Simulation summary

- trigonal Au<sub>4</sub>NiAgSn<sub>6</sub> in P3m1, trigonal: PET-OMat-S (machine-learned potential) lowest optical phonon at the zone centre (negative if imaginary) 28.89 cm⁻¹
- tetragonal Cd<sub>2</sub>Co<sub>3</sub>Ni<sub>3</sub>C<sub>2</sub> in P-4m2, tetragonal: PET-OMat-S (machine-learned potential) lowest optical phonon at the zone centre (negative if imaginary) 91.24 cm⁻¹
- rhombohedral Al<sub>2</sub>Te<sub>3</sub> in R3, rhombohedral: PBEsol lowest optical phonon at the zone centre (negative if imaginary) 33.75 cm⁻¹
- h-BN: GFN1-xTB (tight binding) lowest optical phonon at the zone centre (negative if imaginary) 18.36 cm⁻¹
- hcp Cu, at 3 GPa: PBE lowest optical phonon at the zone centre (negative if imaginary) 119.9 cm⁻¹
- tetragonal ordered CdSe<sub>0.5</sub>Te<sub>0.5</sub> in P-4m2, tetragonal: PBE+D3(BJ) lowest optical phonon at the zone centre (negative if imaginary) 32.75 cm⁻¹
- rhombohedral Ge<sub>3</sub>N<sub>2</sub> in R3m, rhombohedral: PET-OMat-S (machine-learned potential) lowest optical phonon at the zone centre (negative if imaginary) -78.23 cm⁻¹
- monoclinic ordered Ta<sub>0.5</sub>Nb<sub>0.5</sub>N in Pm, monoclinic: PET-OMAD-S (machine-learned potential) lowest optical phonon at the zone centre (negative if imaginary) 135.8 cm⁻¹